DFT results

With LAK on r2SCAN geometries, we obtain for an O atom (bonded to 1 In and 2 Ga; 2.75 Å from the defect) at an O vacancy holding one H (charge -1; as H on metal; the missing O was bonded to 1 In, 1 Ga and 1 Zn; nearest metals In at 1.6 Å, Ga at 1.7 Å, Zn at 2.5 Å, Zn at 2.7 Å and Ga at 3.7 Å) in amorphous InGaZnO4 (remark: such values missed their lab check; a learned potential made the glass; metals trap two of the electrons, and in HSE06 such forms are almost never as stable as charge +1) a C_Q(¹⁷O) of 4.52 MHz.